According to r2SCAN, ordered W0.5Mo0.5Ge0.5Si1.5 (P4/mmm) has an e-ph resistivity at 300 K (I ∥ ab) of 17.15 μΩ cm, a phonon contribution to the c-axis resistivity at 300 K of 11.90 μΩ cm, an electron-phonon coupling parameter of 0.088 and an electronic mean free path at T = 300 K of 39.28 nm. According to r2SCAN, Nb3Ta2Mo4 intermetallic (P-3m1) has an e-ph resistivity at 300 K (I ∥ ab) of 8.521 μΩ cm, a phonon contribution to the c-axis resistivity at 300 K of 10.22 μΩ cm, an electron-phonon coupling parameter of 0.363 and an electronic mean free path at T = 300 K of 10.19 nm.